DFT results

formula & space group & theory & result \\
\hline
Ba$_{2}$Co$_{3}$F$_{10}$ & C2/m & r2SCAN+U & average Bader charge of Ba 1.75 e; average Bader charge of Co 1.53 e; average Bader charge of F -0.81 e \\
Cu2Au7Ga2 & C2/m & DFT-r2SCAN & average Bader charge of Cu 0.25 e; average Bader charge of Au -0.25 e; average Bader charge of Ga 0.63 e \\
Rb3TiF7 & P4/mbm & DFT-r2SCAN & average Bader charge of Rb 0.92 e; average Bader charge of Ti 2.53 e; average Bader charge of F -0.75 e \\
CaLa$_{5}$P$_{6}$ & C2/m & r2SCAN+rVV10 & average Bader charge of Ca 1.46 e; average Bader charge of La 1.71 e; average Bader charge of P -1.67 e \\
NpBr$_{6}$Cl & C2/m & r2SCAN+rVV10 & average Bader charge of Np 2.17 e; average Bader charge of Br -0.26 e; average Bader charge of Cl -0.63 e \\
Y6Bi3Sb2Se & C2/m & r2SCAN+rVV10 & average Bader charge of Y 1.72 e; average Bader charge of Bi -1.71 e; average Bader charge of Sb -1.82 e; average Bader charge of Se -1.54 e \\
Sr3WO6 & R-3 & DFT-r2SCAN & average Bader charge of Sr 1.61 e; average Bader charge of W 3.14 e; average Bader charge of O -1.33 e \\
Ni2Pd & Fd-3m & DFT-r2SCAN & average Bader charge of Ni 0.08 e; average Bader charge of Pd -0.16 e \\
NbMn$_{4}$Al & F-43m & DFT-r2SCAN & average Bader charge of Nb 0.75 e; average Bader charge of Mn -0.40 e; average Bader charge of Al 0.83 e \\
RbSr(CO$_{3}$)F & P-6m2 & DFT-r2SCAN & average Bader charge of Rb 0.89 e; average Bader charge of Sr 1.68 e; average Bader charge of C 2.33 e; average Bader charge of O -1.34 e; average Bader charge of F -0.86 e \\
Mn$_{2}$Te$_{2}$Se & R-3m & r2SCAN+rVV10 & average Bader charge of Mn 1.02 e; average Bader charge of Te -0.49 e; average Bader charge of Se -1.05 e \\
RbAgS & Cmcm & r2SCAN+rVV10 & average Bader charge of Rb 0.80 e; average Bader charge of Ag 0.18 e; average Bader charge of S -0.98 e \\